{"formula": "CH₃CH₂CH₂CH_ads on iridium (111)", "xc": "rev-vdW-DF2", "remark": "this method missed its lab check", "formation energy (against CH4(g) and H2(g)) [eV]": 2.13}
{"formula": "amorphous 2:1:2 indium-gallium-zinc oxide", "case": "defect-free", "xc": "HSE06 on r2SCAN geometries", "remark": "such values missed their lab check, which had only other elements; a learned potential made the glass", "mean size of the quadrupole coupling C_Q of ¹¹⁵In (mean over 4 quenched samples) [MHz]": 210, "mean size of the quadrupole coupling C_Q of ¹¹⁵In (lowest of 4 quenched samples) [MHz]": 201, "mean size of the quadrupole coupling C_Q of ¹¹⁵In (highest of 4 quenched samples) [MHz]": 220, "scatter (1σ) of the mean size of the quadrupole coupling C_Q of ¹¹⁵In (over 4 quenched samples) [MHz]": 9}
{"formula": "amorphous In-Zn-O with In:Zn = 1:3", "case": "Zn atom (neighbours O at 1.90, 1.94, 1.95 and 2.03 Å; nearest metal Zn at 2.92 Å; 4.0 Å from the defect) at an O vacancy holding two H (charge +1; as two H on metals; the missing O was bonded to 1 In and 3 Zn; nearest metals In at 1.9 Å, Zn at 2.1 Å, Zn at 2.2 Å, Zn at 2.4 Å and In at 3.3 Å)", "xc": "HSE06 on r2SCAN geometries", "remark": "a learned potential made the glass; the structure isn't a minimum in HSE06; the isotropic part lacks core polarization; this form is never the stable one in HSE06", "isotropic ⁶⁷Zn hyperfine coupling [MHz]": -11.9, "principal ⁶⁷Zn hyperfine value (smallest in size) [MHz]": -8.6, "principal ⁶⁷Zn hyperfine value (middle in size) [MHz]": -13.0, "principal ⁶⁷Zn hyperfine value (largest in size) [MHz]": -14.2}
{"formula": "pristine RuAl(110)", "case": "surface Ru atom (bonded to 6 Al and 4 Ru, and to C and Co of the adsorbate; 0.2 Å above the adsorbate-free surface's top heavy atom; one of 2 alike) beside reacted dicobalt hexacarbonyl tert-butylacetylene (split into C10H9Co2O4 (on Al and Ru), 2 × CO (on Ru) and H (on Ru)), coverage 1.00 per nm²", "xc": "RPBE ΔSCF on r2SCAN+rVV10 geometries", "remark": "its lab check passed, but had no case like this; its calibration, in a metal, may not carry over; other products may be lower", "core-level Ru 3d5/2 binding energy (from the Fermi level, calibrated to one measured line) [eV]": 279.41}
{"formula": "single Cs atom on free-standing graphene with a six-atom vacancy (one ring removed) whose 6 edge atoms are substituted by O", "case": "where it lands", "xc": "r2SCAN+rVV10", "remark": "this method missed its lab check", "distance from the sheet's mid-plane [Å]": 1.19}
{"formula": "bare Ru(0001)", "case": "ordered monolayer of the carboxylic acid C3H6O2 (R-COOH → RCOO* + ½ H2, R = ethyl), 5.29 molecules per nm², 1 per cell", "xc": "r2SCAN+rVV10 on rev-vdW-DF2 geometries", "remark": "not checked against measurements", "reaction energy per molecule (from the uncoated surface and the gas, negative if favourable) [eV]": -1.68, "work function of the uncoated surface [eV]": 5.16}
{"formula": "polar orthorhombic (Pca21) HfO2 with Sc on 6.25% of the cation sites and compensating vacancies on 1.56% of the O sites", "case": "(111) film at 0% biaxial strain, one quasi-random Hf30Sc2O63 cell, single domain, axis 1 the long one and 3 along the polarization as counted from fluorite", "xc": "LDA", "remark": "not checked against measurements", "piezoelectric constant e33 [C/m²]": -1.26, "piezoelectric constant e31 [C/m²]": -1.06, "piezoelectric constant e32 [C/m²]": -1.26, "piezoelectric constant e15 [C/m²]": -0.12, "piezoelectric constant e24 [C/m²]": 0.70}
{"formula": "TaN (tantalum mononitride)", "sg": "P6̄m2", "case": "(0001) slab, WC-type structure, 17.3 Å slab, with a stepped cut in a cell of 2.94 × 5.09 Å", "xc": "r²SCAN", "remark": "r2SCAN probably overstates the clean faces' magnetism", "work function [eV]": 5.65, "experimental value": "TaN (phase not stated): work function = 4.3 eV (film, approximate, gate metal)"}
{"formula": "gas-phase reaction IrCp(CO)(PMe3) → IrCp(CO) + PMe3", "xc": "a collision-limit estimate on r2SCAN-D4//PBE0-D3(BJ)", "remark": "not checked against measurements; a ground state's spin is unsure", "log10 of an upper bound on the high-pressure rate constant in s⁻¹ (200 °C)": -13.3, "log10 of an upper bound on the high-pressure rate constant in s⁻¹ (300 °C)": -7.6, "log10 of an upper bound on the high-pressure rate constant in s⁻¹ (400 °C)": -3.6}
{"formula": "product complex (PC) for the silylation RuCl₂(CO)₃(g) + Si₂H₆(g) → Ru(SiH₃)Cl(CO)₃(g) + SiH₃Cl(g)", "case": "singlet", "xc": "ωB97X-D3(BJ)", "Ru-Cl distance (bond that the reaction breaks) [Å]": 3.85, "Ru-Cl Mayer bond order (bond that the reaction breaks)": 0.00, "Si-Si distance (bond that the reaction breaks) [Å]": 5.17, "Si-Si Mayer bond order (bond that the reaction breaks)": 0.03, "Ru-Si distance (bond that the reaction forms) [Å]": 2.39, "Ru-Si Mayer bond order (bond that the reaction forms)": 0.84}
{"formula": "wurtzite AlN co-doped with Zn (12.5% of cation sites) and Si (12.5% of cation sites)", "case": "stress-free, one quasi-random Al36Zn6Si6N48 cell", "xc": "LDA", "remark": "the same calculation in r2SCAN+rVV10 missed its lab check", "electromechanical coupling kt² [%]": 5.6}
{"formula": "an intermediate of the gas-phase addition MoOF4 + BCl3 → Mo(BCl2O)ClF4", "case": "singlet, with both the old and the new bonds", "xc": "r2SCAN-D4//ωB97X-D3(BJ)", "remark": "not checked against measurements", "enthalpy at 298 K relative to the separated reactants [kJ/mol]": 22.1}
{"formula": "the gas-phase dissociative ionization e⁻ + SnH3(NHMe) → SnH2(NHMe) + H⁺ + 2 e⁻", "xc": "r2SCAN-D4//ωB97X-D3(BJ)", "remark": "not checked against measurements", "thermochemical threshold energy at 0 K [eV]": 16.46}
{"formula": "alpha-quartz silicon dioxide", "case": "complex of O-site F and a Si-site vacancy, charge 0, spin 1/2, about C1 symmetry", "xc": "PBEsol on HSE06 geometries", "net spin on all the F atoms [electrons]": 0.00, "net spin on all the O atoms [electrons]": 1.00, "net spin on all the Si atoms [electrons]": 0.00}
{"formula": "SiO2 on Si0.75Ge0.25(001) strained to Si", "case": "Si dangling bond (backed by two Si and one Ge, a model of the Pb1 centre) near the interface, 1.0 Å into the Si0.75Ge0.25 from interface 1, total charge 0, reaction: Si• + HF → Si-F + H", "xc": "RPBE + transition-state theory with a kT/h prefactor", "remark": "one path at one site in one model; a route with other bond changes is lower; an end point may not be fully relaxed; more than one step, with one saddle converged; the path dips below its start; not checked against measurements", "log10 of the zero-point-corrected forward rate per second (at 125 °C)": -5.5, "log10 of the zero-point-corrected forward rate per second (at 400 °C)": 2.2}
{"formula": "amorphous HfO₂ with 6.7 OH per 100 Å² of surface", "case": "reaction [C4H12NSi]* + Ru(tmm)(CO)3 → [C4H12NSi]Ru(tmm)(CO)2* + CO (Ru(tmm)(CO)3 = tricarbonyl(trimethylenemethane)ruthenium) at a full inhibitor layer of bis(dimethylamino)dimethylsilane (bound by SiMe2(NMe2)2 + H* → SiC4H12N* + C2H7N; 1.7 per nm²), 1.19 nm² cell", "xc": "HSE06-D3(BJ)//r2SCAN+rVV10", "remark": "not checked against measurements; one patch of a glass that a learned potential made", "reaction energy (from the separated reactants to the adsorbed products) [eV]": 1.04, "reaction energy (from the separated reactants to the separated products) [eV]": 1.04}